First-principles data

When an ordered monolayer of the sulfonic acid C18H38O3S (R-SO3H → RSO3* + H*, R = octadecyl, H* on a surface anion) on bare GaN(10-10) surface (2.43 molecules per nm², 2 per cell) is calculated with rev-vdW-DF2 (remark: this kind of calculation missed its lab check), the monolayer thickness (from the uncoated surface's top atom to the molecules', not counting H) is 12.7 Å.

We ran r2SCAN+rVV10//rev-vdW-DF2 on AlH(CH3)2* ⟶ AlH(CH3)* + CH3* on Al/Sc-terminated Al3Sc(111) with a prior CH3 areal density of 8.6 per nm² (1.16 nm² cell) (remark: the same calculation in rev-vdW-DF2 missed its lab check on clean surfaces' barriers; the layer rearranges into a higher form than its reference, and a lower one may exist) and found that its reverse activation barrier from the separately adsorbed products is 0.36 eV.

When the aqueous cleavage of the Hf-O bond of Hf(OH)3-OHf(OH)3 (a cluster model of HfO2) by water (no further explicit waters, etchant at 1 mol/L, hydrolysis) is calculated with ωB97M-V/SMD//B3LYP-D4 (remark: this method missed its lab check; the change with temperature is unreliable; the metal has fewer neighbors than in many solids, so may react far more easily than its film; the metal may hold too few waters; ωB97M-V's barriers on metals are below measured ones; forms with a further bridge, which can be much lower, were left out), the Gibbs energy barrier at 80 °C (largest rise from the reactants or any minimum reached first) is 53.1 kJ/mol, the log10 of the Eyring rate per bond in s⁻¹ (80 °C, in pure water) is 5.0, the Gibbs energy barrier at 160 °C (largest rise from the reactants or any minimum reached first) is 53.7 kJ/mol and the log10 of the Eyring rate per bond in s⁻¹ (160 °C, in pure water) is 6.5.

When polar orthorhombic (Pca21) HfO2 with Ce on 6.25% of the cation sites (clamped to the polar phase's (001) plane at +1% biaxial strain, in its own lowest orientation, one quasi-random Hf30Ce2O64 cell) is calculated with r2SCAN+rVV10 (remark: not checked against measurements), the shortest edge of the pseudocubic cell is 5.019 Å, the middle edge of the pseudocubic cell is 5.097 Å and the longest edge of the pseudocubic cell is 5.304 Å.

When the H_i-V_O complex in tetragonal zirconium orthosilicate (ZrSiO4) in No. 141 (charge -2, spin 1/2, about C1 symmetry, nucleus: Zr with 1 H at 2.02 Å and 7 O at 2.11 to 2.33 Å, 3.15 Å from the atom with the most spin) is calculated with r2SCAN on HSE06 geometries (remark: hardly checked against measurements for such a metal; much of the isotropic part may be the PAW potential's error; the isotropic part is numerically unsure by about 3 MHz; the orbital term is left out, and may be large; the isotropic part lacks core polarization; in a test radical the isotropic part was over 25% off the all-electron value), the isotropic ⁹¹Zr hyperfine coupling a is -13.1 MHz.

We ran r2SCAN+rVV10 on the reaction Ge2H5* → GeH2* + GeH3* (decomposition of an adsorbed fragment; the group's GeH3 moves to a surface Si atom that is two bonds from its site, and its Ge atom bonds to a surface Si atom that is three or more bonds from its site) at the two atoms of one dimer (Si-Ge2H5 and Si-H) on otherwise clean Si(001)-2×1 (2.36 nm² cell) (remark: not checked against measurements; other bonds change too; the reference surface relaxed to a lower form; the surface rearranged as it relaxed) and found that its reaction energy is -0.28 eV.

When the reaction H2 → H* + H* (dissociative adsorption) on pristine α-quartz SiO2(0001) reconstructed to close the surface with siloxane bridges (1.44 nm² cell) is calculated with HSE06-D3(BJ)//r2SCAN+rVV10 with a CCSD(T) cluster correction (remark: r2SCAN+rVV10 missed its lab check on barriers; another bond may react more easily; may be largely strain), the activation barrier (from the adsorbed state) is 3.31 eV, the transition-state energy (relative to the separated reactants) is 3.26 eV and the reverse barrier is 0.73 eV.

When aqueous [Hg(C2H8N2)(OH)(H2O)]⁺ (distorted seesaw, singlet, ligand bound by 2 amine N; ligand, in any protonation state: ethylenediamine) is calculated with ωB97M-V/SMD//B3LYP-D4 with no outer waters, the HOMO energy is -9.820 eV, the LUMO energy (may be a diffuse state) is 0.306 eV, the continuum solvation energy is -323.4 kJ/mol and the dipole moment (about the center of mass) is 12.66 D.